DFT results

According to r2SCAN + Boltzmann transport with a constant mean free path, Y2Rh3Ge (R-3m) (r2SCAN structure) (remark: not checked against measurements) has an orbital MR (B ⊥ I, Bλ = 100 T nm, three-axis average) of 0.71 %, an orbital MR (B ⊥ I, Bλ = 1000 T nm, three-axis average) of 25 %, a longitudinal orbital magnetoresistance Δρ/ρ at Bℓ = 100 T nm, averaged over three axes of 0.44 % and a longitudinal orbital magnetoresistance Δρ/ρ at Bℓ = 1000 T nm, averaged over three axes of 19 %.
According to r2SCAN-D4/SMD//B3LYP-D4, the acid-assisted hydrolytic rupture of the Si–Br bond in Si(SiH3)3–Br (a cluster mimicking halogen-etched silicon) by the H3O⁺ ion in aqueous media (associative pathway, 3 additional explicit waters, etchant concentration 1 mol/L) (remark: this method missed its lab check; no saddle was found, so a constrained structure stands in for it; probably too high, as the hydronium must stay beside the bond) has a ΔG_TS1 relative to the sum of the isolated reactants (Si–O bond making, T = 25 °C) of 63.5 kJ mol⁻¹ and a free energy of the second transition state (Si–Br bond breaking and hydrogen transfer) with respect to the isolated reactants at 25 °C of 87.1 kJ mol⁻¹.
At the r2SCAN+rVV10 level, the etch step (*O)3Si(CH3) + HF(g) + HF(g) → (*O)2SiF(CH3) + *OH + HF(g) (HF breaking the Si-O back bond, with a second HF as the proton's relay) on a-SiO2 surface at a coverage of 4.1 Si-CH3 nm⁻² (reacting Si initially has nearest neighbors O at 1.62, 1.64 and 1.67 Å and C at 1.85 Å and loses its bond to the one at 1.62 Å, 1.45 nm² cell) (remark: not checked against measurements; one patch of a glass that a learned potential made; one site of one small amorphous model) shows an energy change on co-adsorbing the two unreacted molecules (negative means bound) of -0.95 eV and a reaction energy from separated reactants to separated products at the most favorable site found of -2.14 eV.
According to r2SCAN+rVV10//rev-vdW-DF2, NH/Mo(111) (remark: the same calculation in rev-vdW-DF2 missed its lab check) has a formation energy (reference species: NH3(g), H2(g)) of -0.93 eV.
According to HSE06 on r2SCAN geometries, a Zn atom (neighbours O at 1.95, 1.96, 1.99 and 2.01 Å; nearest metal In at 2.89 Å; 2.93 Å from the defect) at interstitial H (charge +1; as a hydroxyl; nearest metals Ga at 2.4 Å, Zn at 2.5 Å, In at 2.9 Å, Zn at 2.9 Å and Zn at 3.0 Å) in low-density a-InGaZnO4 (ρ = 5.24 g/cm³) (remark: such values missed their lab check; a learned potential made the glass; includes a lasting rearrangement of the glass) has a nuclear quadrupole coupling constant C_Q of ⁶⁷Zn of 28.4 MHz and an electric field gradient asymmetry parameter of 0.07.
According to PBE0-D3(BJ)/SMD//B3LYP-D4 with 12 explicit outer waters, the complexation of aqueous Ti(OH)4(H2O)2 by C4H6O4 to form Ti(C4H5O4)(OH)3(H2O) plus 2 H2O (ligand, in any protonation state: succinate) (remark: not checked against measurements, and ωB97M-V/SMD's mean absolute error on binding constants is 1.8 log units) has a log K at 25 °C of 6.5.
At the DFT-r2SCAN level, an O vacancy holding two H in amorphous In-Zn oxide (In:Zn = 1:5) (mean over sites) (remark: a learned potential made the glass; not checked against measurements; the RPA puts such levels lower in energy) shows a trap depth Ec − Et (2+/0) of -0.73 eV and a position of the +2/0 charge-state transition below the conduction band bottom, once each charge state has taken any downhill hop of -0.76 eV.
According to r2SCAN+rVV10, the polar Pca2₁ phase of HfO2 with 3.12 cat.% Mg and compensating vacancies on 1.56% of O sites ((001) film, equibiaxial strain -2%, one SQS realization, cell contents Hf31MgO63) has a mean qB(Mg) of 1.76 e, a mean qB(Hf) of 2.72 e and a mean qB(O) of -1.37 e.
According to scalar-relativistic r2SCAN, an isolated system of one neutral oxygen atom and one neutral nickel atom (lowest-energy spin-unrestricted solution found) has a ⟨S²⟩(R = 0.9 Å) of 2.00, a ⟨S²⟩(R = 1 Å) of 2.00, a ⟨S²⟩(R = 1.1 Å) of 2.00, a ⟨S²⟩(R = 1.2 Å) of 2.01, a ⟨S²⟩(R = 1.3 Å) of 2.01 and a ⟨S²⟩(R = 1.4 Å) of 2.01.
At the DFT-r2SCAN level, V_O with added N near the a-SiO2/a-InGaZnO4 interface (d_int = 6.4 Å (in a-InGaZnO4, from interface #1)) (remark: one site in one model; the glass itself may hold the carrier; includes a wider rearrangement of the stack; an unsure charge correction; the same calculation in HSE06 missed its lab check) shows a (+4/-1) charge transition level above the a-InGaZnO4 VBM of 1.21 eV.
At the transition-state theory on rev-vdW-DF2//r2SCAN+rVV10 level, the reaction MoOCl4 → MoOCl3* + Cl* on clean Cu(100) surface (at a gas pressure of 10 Pa, in a 1.01 nm² simulation cell) (remark: this method missed its lab check on sticking probabilities; an upper limit; no saddle was found) shows a lg of the reactive collision probability at the surface at 250 °C of 0.0.
At the LC-ωPBE-D3(BJ)/SMD//B3LYP-D4 with no outer waters level, the aqueous conversion of [Ni(C2O4)2(H2O)2]²⁻ (octahedral, triplet, ligand bound by 4 carboxyl O) to [Ni(C2O4)2(H2O)]²⁻ (square pyramidal, triplet, ligand bound by 4 carboxyl O) (balanced by liquid water; ligand, in any protonation state: oxalate) (remark: not checked against measurements) shows a standard Gibbs energy change at 25 °C of 11.2 kJ mol⁻¹.
At the PBE0-D3(BJ)//ωB97X-D3(BJ) level, gaseous ZnEt2(thf) (name: diethyl(tetrahydrofuran)zinc) (remark: not checked against measurements) shows an IE_v of 7.76 eV and an adiabatic ionization potential of 6.97 eV.
At the PBE0-D3(BJ)/SMD//B3LYP-D4 level, the two-HF pathway for Si–O cleavage in the Si(OH)3-OSi(OH)3 model of SiO2 in aqueous solution (1 M pre-complexed etchant, +3 explicit H2O, associative route) (remark: this method missed its lab check) shows a maximum Gibbs energy rise from the reactants or any minimum to a later transition state at 25 °C of 50.2 kJ mol⁻¹ and a base-10 logarithm of the per-bond Eyring rate in s⁻¹ at 25 °C and a pre-associated etchant concentration of 1 mol L⁻¹ of 4.0.
According to LAK on r2SCAN geometries, an In atom (bonded to 5 O; 3.54 Å from the defect) at an O vacancy holding two H (charge +2; as one H on metal and a hydroxyl; the missing O was bonded to 1 In, 1 Ga and 2 Zn; nearest metals Zn at 1.8 Å, Zn at 2.0 Å, Ga at 2.2 Å, In at 2.9 Å and Zn at 3.3 Å) in a-In–Ga–Zn–O with cation ratio In:Ga:Zn = 2:1:2 (remark: such values missed their lab check, which had only other elements; a learned potential made the glass) has a ¹¹⁵In quadrupole coupling C_Q (eQV_zz/h) of 176 MHz.
At the r2SCAN+rVV10 level, a vacuum-separated Hf0.5Zr0.5O2 (100) slab containing 6 cation planes and constructed from the non-centrosymmetric orthorhombic structure (space group Pca2_1) (polar axis c, Hf and Zr in alternate planes, 1×2 cell, bare, doped with 1 Ge for Hf per 51 Å² cell, dopants in the second cation layer at the face with the lower vacuum level before doping) (remark: not checked against measurements; the k-mesh can miss a band edge) shows an ionisation energy (face with the higher vacuum level before doping) of 7.59 eV, an ionisation energy (face with the lower vacuum level before doping) of 7.46 eV, an electron affinity (face with the higher vacuum level before doping) of 3.63 eV, an electron affinity (face with the lower vacuum level before doping) of 3.49 eV and a calculated band gap (counting any surface states) of 3.96 eV.
At the LAK level, ScNiSn (Pnma) (r2SCAN structure, axes b < a < c) shows a G/A (ballistic) across (001) of 0.313 ×10¹⁵ S/m², a G/A (ballistic) across (100) of 0.418 ×10¹⁵ S/m², a G/A (ballistic) across (010) of 0.506 ×10¹⁵ S/m², a G/A (ballistic) across (110) of 0.478 ×10¹⁵ S/m², a G/A (ballistic) across (101) of 0.385 ×10¹⁵ S/m² and a G/A (ballistic) across (011) of 0.470 ×10¹⁵ S/m².
At the r2SCAN with semicore states level, an O atom (bonded to 4 In at 2.15 to 2.21 Å) in amorphous In-Ga-Zn oxide (In:Ga:Zn = 4:1:1) (defect-free, quenched sample 4) (remark: such values missed their lab check; a learned potential made the glass) shows a ¹⁷O QCC (C_Q) of 2.16 MHz.
According to r2SCAN+rVV10, a substrate-free Hf0.5Zr0.5O2 film 5 cation layers thick, cut parallel to the (210) plane of the antipolar Pbca crystal (bare slab with cations ordered in alternating Hf and Zr planes, Miller indices for a 10.0 × 5.2 × 5.1 Å cell) (remark: the same calculation in HSE06 missed its lab check; the k-mesh can miss a band edge) has an E_vac − E_VBM(bulk) on the side with the higher vacuum level of 6.49 eV and an ionization energy from the bulk VBM at the surface with the lower vacuum level of 6.29 eV.
At the HSE06-D3(BJ)//r2SCAN+rVV10 level, the reaction O-H* + HfCl4 → O-HfCl3* + HCl (first ligand exchange) on a-Ta2O5 (4.7 OH/nm²) (lateral cell size 1.27 nm²) (remark: one patch of a glass that a learned potential made) shows a calculated electronic gap of the thin slab model with its surface states prior to the reaction step of 4.80 eV, a vacuum-referenced highest occupied level of the unreacted slab of -7.42 eV, an energy of the slab's lowest unoccupied state relative to the vacuum level before reaction of -2.62 eV and a calculated thin-slab Eg at the TS including surface states of 4.20 eV.
According to r2SCAN-D4//ωB97X-D3(BJ), the gas-phase dissociation Si(OtBu)2 → Si(OtBu) + OtBu (remark: not checked against measurements) has an energy required to break the bond at T = 0 K of 4.55 eV.
At the r2SCAN-D4//ωB97X-D3(BJ) level, the gas-phase reaction Si(CH3)2(N(CH3)2)2 + B(OH)(OSiH3)2 → Si(CH3)2(N(CH3)2)(OB(OSiH3)2) + HN(CH3)2 (second reactant: a molecular model of boron's hydroxyl; surface modeled: silica) (remark: not checked against measurements; part of the path wasn't followed, so the barrier may be higher) shows an enthalpic barrier at 298 K from infinitely separated reactants along the singlet reaction path of 40.7 kJ mol⁻¹.
According to r2SCAN on r2SCAN+rVV10 geometries, a C atom (bonded to 3 H and C; one of 2 alike) of intact adsorbed tricarbonyl(2,3-dimethylbutadiene)ruthenium on HfO2(-111) (monoclinic, hydroxylated, 2.3 terminal OH nm⁻² + 2.3 bridging OH nm⁻²) (adsorbate coverage of 0.76 per nm²) has an atoms-in-molecules (AIM) charge on C in the ground state of -0.03 e, a net Bader charge of the core-ionized carbon atom, core-hole charge included of -1.13 e, an adsorbate Bader electron gain in the core-hole state (overstates charge transfer) of 0.07 and a highest minus lowest initial-state C 1s core-level shift (CLS) among like atoms of 0.06 eV.
At the r2SCAN+rVV10 level, the polar Pca2₁ phase of Hf0.5Zr0.5O2 with 12.5 cat.% Y and compensating vacancies on 3.12% of O sites ((001) film, equibiaxial strain -2%, one SQS realization, cell contents Hf14Zr14Y4O62) shows a mass density of 7.983 g/cc and an effective polar phonon wavenumber of 299 1/cm.